First-principles data

crystal; symmetry; system; functional; result; expt.
gallium aluminum phosphide (Ga2Al3P5); R3m, rhombohedral; pressurized to 4 GPa; DFT-r2SCAN; "lattice constant a 3.814 Å; unit cell dimension c 46.71 Å; crystallographic density D_x 3.176 g/cm3; average nearest-neighbour interatomic distance 2.334 Å; shortest Ga–neighbor distance in the first coordination shell 2.327 Å; largest Ga–ligand distance in the first coordination shell 2.335 Å"; -
2H graphite (C); -; uniaxial [1-100] strain of +2%; r²SCAN+rVV10; "lattice constant a 2.490 Å; unit cell dimension c 6.686 Å; crystallographic density D_x 2.248 g/cm3; average nearest-neighbour interatomic distance 1.423 Å; shortest C–neighbor distance in the first coordination shell 1.423 Å; largest C–ligand distance in the first coordination shell 1.442 Å"; "unstrained C (graphite, hP4, P63/mmc): a = 2.461, c = 6.709 Å (298 K); unstrained C (hexagonal diamond, P63/mmc): density = 3.51 g/cm³ (theoretical density)"
Li1 S1 Sc1 Te1; P3m1, trigonal; -; DFT-r2SCAN; "lattice constant a 4.003 Å; unit cell dimension c 6.910 Å; crystallographic density D_x 3.664 g/cm3; average nearest-neighbour interatomic distance 2.526 Å; average distance between Sc and its 3 nearest neighbours 2.592 Å"; -
Ba2 K1 O1 Sb1; P4/mmm, tetragonal; -; DFT-HSE06; "lattice constant a 5.396 Å; unit cell dimension c 5.272 Å; crystallographic density D_x 4.884 g/cm3; average nearest-neighbour interatomic distance 2.888 Å"; -
Ga2 Se1 Te2; Imm2, orthorhombic; -; DFT-r2SCAN; "lattice constant a 4.147 Å; length of lattice vector b 12.22 Å; unit cell dimension c 5.971 Å; crystallographic density D_x 5.200 g/cm3; average nearest-neighbour interatomic distance 2.473 Å; shortest Te–neighbor distance in the first coordination shell 2.649 Å"; -
CsRbLi2Zn2O4; C222; -; DFT-r2SCAN; "lattice constant a 4.990 Å; length of lattice vector b 11.75 Å; unit cell dimension c 4.990 Å; crystallographic density D_x 4.849 g/cm3; average nearest-neighbour interatomic distance 2.233 Å; shortest Cs–neighbor distance in the first coordination shell 3.207 Å"; -
mercury zinc telluride (Hg3ZnTe4); Pm, monoclinic; -; DFT-r2SCAN; "lattice constant a 7.500 Å; length of lattice vector b 4.546 Å; unit cell dimension c 7.902 Å; crystallographic density D_x 7.258 g/cm3; average nearest-neighbour interatomic distance 2.750 Å; lattice angle β of the conventional cell 90.02 °"; -
Hf1 O4 Si1; I41/amd, tetragonal; pressurized to 5 GPa; DFT-r2SCAN; "lattice constant a 6.507 Å; unit cell dimension c 5.937 Å; crystallographic density D_x 7.149 g/cm3; average nearest-neighbour interatomic distance 1.694 Å; shortest O–neighbor distance in the first coordination shell 1.616 Å; largest O–ligand distance in the first coordination shell 1.616 Å"; "Hf1 O4 Si1 (hafnon (zircon type), I41/amd) at ambient pressure: density = 6.97 g/cm³; Hf1 O4 Si1 (zircon type (hafnon), I41/amd) at ambient pressure: a = 6.573 Å (synthetic)"